Computed values

r2SCAN meta-GGA gives Sn6CuCo(10-10) [R-3] (8.8 Å film) a surface energy per unit area of 0.53 J m⁻².

r2SCAN meta-GGA gives the (010) surface of CaInBr3 [Cmcm] (13.8 Å film) an electron affinity (EA) of 2.83 eV.

DFT (PBEsol) gives a neutral Pd monovacancy (site 1 of 2) in InAu12Pd3 [P4/mmm] (32-atom cell) an average DOS within approximately ±0.4 eV of the Fermi level of 0.317 states/eV per atom.

optB88-vdW gives a neutral Zn monovacancy in BiGaZn [F-43m] (24-atom cell) a theoretical highest occupied to lowest unoccupied eigenvalue gap of 0.000 eV.

PET-OMat-S (machine-learned potential) predicts that RhScGe(010) [Pnma] (4.1 Å film) has a surface energy per unit area of 1.49 J m⁻².

DFT (PBEsol) gives a neutral Na vacancy (site 3 of 4) in Na5InS4 [P21/m] (40-atom cell, from the pure elements) a defect formation energy of 2.87 eV.

r2SCAN meta-GGA gives Zn2Ni6N [Fm-3m] a V/N of 10.5 Å^3/atom.

r2SCAN meta-GGA gives H2V2O5(100) [C2/m] (11.9 Å film) an electron work function of 5.39 eV.

DFT (PBEsol) gives Sn2Pd6Sc [P-62m] a compression modulus of 150 GPa.

DFT (PBEsol) gives Co at the Mo position (site 1 of 2) in β′-molybdic oxide (1 in 8) (remark: doubtful: the cell isn't fully relaxed) a theoretical maximum gap around the Fermi energy of 0.756 eV and a theoretical highest occupied to lowest unoccupied eigenvalue gap of 0.756 eV. In the lab, undoped MoO3 (Pnma) shows a band gap of 2.9 eV (crystalline).

DFT-LDA gives Au at the Ir position (site 4 of 4) in monoclinic barium iridate [C2/m] (1 in 6) (remark: doubtful: the smearing may have much effect on the result) a net spin magnetic moment per cell of 0.001 μ_B and a maximum local spin moment of 0.000 μ_B.

DFT (PBEsol) gives Cd at the Sn position (site 1 of 2) in Sn3FeMn2 [Cmmm] (1 in 18) an average DOS within approximately ±0.4 eV of the Fermi level of 0.564 states/eV per atom, a spin polarization near the Fermi level of -37.13 %, a net spin magnetic moment per cell of 36.7 μ_B and a maximum local spin moment of 2.482 μ_B.

HSE06 hybrid DFT predicts that PtFeTi2(110) [P4/mmm] (10.1 Å film) has an electron work function of 4.33 eV.

DFT-LDA gives CuSr(11-20) [R-3m] (8.5 Å film) a theoretical energy gap of 0.00 eV.

DFT (PBEsol) predicts that Sc at the Sn position in ilmenite-type calcium tin oxide (25% Sc) has a net spin magnetic moment per cell of 1 μ_B and a maximum local spin moment of 0.158 μ_B.

r²SCAN+rVV10 predicts that W substituting for As in Ge2As2Te5 [P-3m1] (1 in 8) has a net spin magnetic moment per cell of 2.999 μ_B and a maximum local spin moment of 1.845 μ_B.